First-principles data

Compound	Space group	Functional	Volumetric mass density [g/cm^3]	Formation energy ΔEcp relative to the most competing phases [meV/atom]	Density of states at the Fermi level [per eV per atom]
Sr₃Al₂Si₂	Immm	PBEsol	3.27	-7	0.30